Compound & Case & Functional & Remark & A(⁹¹Zr) principal value (smallest in magnitude) [MHz] & Zirconium-91 principal hyperfine coupling (intermediate in magnitude) [MHz] & ⁹¹Zr principal hyperfine coupling constant of largest magnitude [MHz] \\
\hline
baddeleyite (ZrO2) & Si-Cl pair (SiZr–ClO), charge 0, spin 1/2, on the O site with 3 Zr at a mean 2.09 Å, about C1 symmetry, nucleus: Zr with 7 O at 2.05 to 2.32 Å, 5.65 Å from the atom with the most spin & HSE06 & hardly checked against measurements for such a metal; this charge is never the stable one; much of the isotropic part may be the PAW potential's error; the isotropic part is numerically unsure by about 3 MHz; the orbital term is left out, and may be large; the isotropic part lacks core polarization & -5.76 & -6.79 & -7.23 \\